First-principles data

DFT-PBEsol run on Ru4FeAl3 [P4/mmm, #123], Mn_Fe center, 1 out of 4 finished: cell length a = 4.177 angstrom, cell length c = 5.939 angstrom, average distance from the dopant site to its 8 nearest neighbors = 2.558 angstrom, relative change in mean atomic volume = 0.071 %